With DFT (LDA), we obtain for a Bi substitutional on Ge (site 2 of 2) in La5Ge2Te (Fmmm) (1 in 8) a DOS within ~0.4 eV of EF of 1.120 states/eV per atom. With DFT-r2SCAN, we obtain for a Sb substitutional on Si in MnNb2Si2 (P4/mbm) (1 in 12) (remark: not the ground state) a DOS within ~0.4 eV of EF of 0.448 states/eV per atom, a near-EF spin polarization of 28.88 %, a total magnetic moment per cell of 18.85 μ_B and a maximum site-projected spin moment of 3.527 μ_B. With optB88-vdW, we obtain for V3Al (Pm-3n) a DOS within ~0.4 eV of EF of 1.509 states/eV per atom. With DFT (LDA), we obtain for a neutral S vacancy (next to 1 Ag and 3 Ni) in Ni6AgS8 (R-3) (30-atom cell) a DOS within ~0.4 eV of EF of 0.611 states/eV per atom. Calculations on MgSr3O (Pm-3m) with SCAN yield a DOS within ~0.4 eV of EF of 0.672 states/eV per atom. Calculations on CuAuPt2 (P63/mmc) with SG4 yield a DOS within ~0.4 eV of EF of 0.638 states/eV per atom. With DFT-HSE06, we obtain for the neutral Al vacancy (next to 10 Mg) in Al3Mg9Ba (P-1) (26-atom cell) a DOS within ~0.4 eV of EF of 0.349 states/eV per atom. Calculations on a Zr substitutional on Hf (site 3 of 4) in Nb3TaHf4N8 (Pm) (1 in 8) with DFT-HSE06 yield a DOS within ~0.4 eV of EF of 0.180 states/eV per atom. With rVV10, we obtain for a Br substitutional on Se in V2Se (P4/nmm) (1 in 8) a DOS within ~0.4 eV of EF of 0.866 states/eV per atom. Calculations on B2 PdCu (Pm-3m) with DFT-HSE06 yield a DOS within ~0.4 eV of EF of 0.329 states/eV per atom. With vdW-DF2, we obtain for Nb2B3 (Cmcm) a DOS within ~0.4 eV of EF of 0.296 states/eV per atom. Calculations on a Nb substitutional on vanadium in V2NAs (P63/mmc) (1 in 16) with DFT-r2SCAN yield a DOS within ~0.4 eV of EF of 0.761 states/eV per atom. With r2SCAN+SOC, we obtain for Sm3LaN4 (Pm-3m) (remark: doubtful: the cells may be in different spin or electronic states, so their differences needn't come from the stated change) a DOS within ~0.4 eV of EF of 0.765 states/eV per atom. With DFT-HSE06, we obtain for a neutral N interstitial in Sc3O (P6322) (24-atom cell) a DOS within ~0.4 eV of EF of 0.745 states/eV per atom. Calculations on Al4CoRh2 (P4/mmm) with MS1 yield a DOS within ~0.4 eV of EF of 0.415 states/eV per atom. Calculations on ZrTiSe3Te (Pm) with rVV10 yield a DOS within ~0.4 eV of EF of 0.385 states/eV per atom. With DFT-r2SCAN, we obtain for Sc4SbTeS3 (Cm) a DOS within ~0.4 eV of EF of 0.322 states/eV per atom and an alloy formation enthalpy from the C2/m parent compounds Sc4SbTe4 and Sc4SbS4 of 12.00 meV atom⁻¹. Calculations on Cr3Si-type PtMo3 with DFT (LDA) yield a DOS within ~0.4 eV of EF of 0.979 states/eV per atom. With DFT-PBEsol, we obtain for a Cu substitutional on Zn in Zn6Ru (Fm-3m) (1 in 24) a DOS within ~0.4 eV of EF of 0.340 states/eV per atom. Calculations on Zn2Co2Ir2TiZr (P-4m2) with r2SCAN+SOC (remark: doubtful: the average over energy may be far from the value at the Fermi level itself, and can even change the other way) yield a DOS within ~0.4 eV of EF of 0.328 states/eV per atom. With DFT-PBEsol, we obtain for the neutral Fe vacancy in Ni3PtFe4 (P4/mmm) (32-atom cell) a DOS within ~0.4 eV of EF of 0.896 states/eV per atom, a near-EF spin polarization of -30.16 %, a total magnetic moment per cell of 48.8 μ_B and a maximum site-projected spin moment of 2.793 μ_B. With DFT-r2SCAN, we obtain for a Be substitutional on Al (site 1 of 2) in D022 Al3Nb (3.7% Be) a DOS within ~0.4 eV of EF of 0.198 states/eV per atom. Calculations on a neutral O interstitial in Ba3Sc2ZrO9 (P-3m1) (30-atom cell) with OFR2 yield a DOS within ~0.4 eV of EF of 0.737 states/eV per atom. Calculations on InAlGaNAs2 (P1) with DFT-HSE06 yield a DOS within ~0.4 eV of EF of 0.037 states/eV per atom.